First-principles data

tetragonal NaK3Se2 (P-4m2, #115) by MGGAC (remark: doubtful) → hole eff. mass (directional harmonic avg.) 3.596 m_e
tetragonal In2LiPS2 (I-4m2, #119) by vdW-DF-cx → electron band mass 0.14 m_e
tetragonal Pt3Fe2Mn (P4/mmm, #123) by vdW-DF-C09 (remark: not the ground state) → density of states N(E) averaged over approximately E_F ± 0.2 eV 0.913 states/eV per atom, spin polarization P close to the Fermi level -54.33 %, highest spin magnetic moment among all atomic sites 3.670 Bohr magnetons
trigonal Al4P3Sb (P3m1, #156), same cell size and shape as Ga4P3Sb by GFN1-xTB (tight binding) → lowest Γ-point phonon frequency excluding acoustic modes (imaginary reported as negative) 38.86 cm⁻¹
tetragonal CdBeGe2P4 (I-4, #82) by DFT-PBEsol → calculated bandgap energy 0.90 eV
monoclinic LiNa2S3 (Cm, #8) by DFT-PBEsol → bulk modulus 22 GPa
tetragonal AlGa3In4Sb8 (P-4m2, #115) by DFT-PBEsol → bulk modulus 46 GPa
rhombohedral Sn2CaN2 (R-3m, #166) by rev-vdW-DF2 → bulk modulus 44 GPa
VCu2Al (Fm-3m) by DFT-PBEsol → bulk modulus 154 GPa
rhombohedral Sc2MgGeO6 (R3, #146) by DFT-PBEsol → single-crystal elastic constant C33 234.4 GPa, single-crystal elastic constant C44 84.18 GPa, Poisson's ratio (Voigt–Reuss–Hill average) 0.284, polycrystalline longitudinal sound velocity 7.927 km/s, isotropic aggregate V_S 4.355 km/s, Debye temperature from elastic wave velocities 658.5 K
La3O2S (P-3m1), on the lattice of La3N2S by DFT-r2SCAN → ρ(300 K) 54.7 μΩ-cm
orthorhombic ZnCdMg2O4 (Amm2, #38) by DFT-PBEsol → E_form -1.91 eV atom⁻¹